SiO2 on the polar faces of Al0.25Ga0.75N, Si atom (bonded to 4 O at 1.59 to 1.64 Å; 6.0 Å into the amorphous SiO2 from the interface at the N face (000-1) of Al0.25Ga0.75N) in a stack; PBEsol ΔSCF on HSE06 geometries (remark: atoms' shifts narrowly missed their lab check; one small model of the interface; the frozen core made Si's shifts 12% too large in test molecules); core-level Si 2p binding-energy shift (relative to the mean line inside the amorphous SiO2): -0.11 eV; initial-state part of the Si 2p shift (relative to the mean line inside the amorphous SiO2): -0.16 eV; final-state (screening) part of the Si 2p shift (relative to the mean line inside the amorphous SiO2): 0.05 eV
otherwise H-covered Si(001)-2×1 with rebonded SB steps, reaction SiHCl(g) → SiHCl* (addition to dangling bonds; the Si atom bridges the two sites) at the two atoms of the upper terrace's last dimer (bare Si and bare Si), 4.73 nm² cell; r2SCAN+rVV10; length of the new Si-Si bond in the product (shorter of two): 2.32 Å; length of the new Si-Si bond in the product (longer of two): 2.32 Å